DFT results

Task: estimate the r2SCAN+U result for Cu₃GeTa₂NbO₁₁ (C2/c, monoclinic).
Answer: magnetization M 0.00 μ_B/atom

Q: What does r2SCAN+rVV10 give for Cu₃In (P6₃/mmc, hexagonal)?
A: The ω_p,a is 7.96 eV, the Drude plasma frequency for E ∥ b is 7.96 eV, the unscreened plasma frequency along c is 8.41 eV and the largest principal plasma frequency is 8.41 eV.